Simulation summary

m-HfO2 (010) slab in vacuum (P21/c, 6 cation layers), after in-plane lattice relaxation, areas referred to the as-cut slab, bare surfaces by r2SCAN+rVV10 (remark: not checked against measurements) => interlayer spacing between cation layers 1 and 2 (numbered from the surface, averaged over both faces) 2.406 Å, interlayer spacing between cation layers 2 and 3 (numbered from the surface, averaged over both faces) 2.662 Å, interlayer spacing between cation layers 3 and 4 (numbered from the surface, averaged over both faces) 2.593 Å
m-Hf0.5Zr0.5O2 (110) slab in vacuum (P21/c, 8 cation layers), alternating Hf/Zr planes, (2×1) surface cell, no adsorbates by r2SCAN+rVV10 (remark: not checked against measurements) => interlayer spacing between cation layers 1 and 2 (numbered from the surface with the higher vacuum level) 1.259 Å, interlayer spacing between cation layers 2 and 3 (numbered from the surface with the higher vacuum level) 2.268 Å, interlayer spacing between cation layers 3 and 4 (numbered from the surface with the higher vacuum level) 1.432 Å, interlayer spacing between cation layers 4 and 5 (numbered from the surface with the higher vacuum level) 2.175 Å, interlayer spacing between cation layers 5 and 6 (numbered from the surface with the higher vacuum level) 1.431 Å, interlayer spacing between cation layers 6 and 7 (numbered from the surface with the higher vacuum level) 2.264 Å